First-principles data

substitutional nitrogen impurity (N_O) in low-density (4.75 g cm⁻³) amorphous InGaZnO4, O site originally coordinated by two Ga at 1.86 and 1.89 Å and one In at 2.23 Å / HSE06 hybrid DFT (remark: a learned potential made the glass; not checked against measurements, and a related check on crystals missed; the RPA puts such levels lower in energy; one site in one model; includes a lasting rearrangement of the glass) / transition level below conduction band (+1/-1) 0.96 eV